First-principles data

formula	space group	theory	average volume per atom [A^3/atom]
Ga4La3Rh4	Immm, #71	r2SCAN	21